With r²SCAN on r²SCAN+rVV10 geometries, we obtain for a surface O atom (bonded to 3 Hf; 3.3 Å below the adsorbate-free surface's top heavy atom; one of 2 alike) beside intact adsorbed Zr(NMe2)4 on fluorinated monoclinic HfO₂(1̄11) surface (18.3 F/nm²) (at a coverage of 0.76/nm²) (remark: the surface is metastable, as it has a lower form; a bond of the surface opens) a ground-state QTAIM charge of O of -1.29 e and a final-state Bader charge of O, including the core-hole charge of -0.78 e.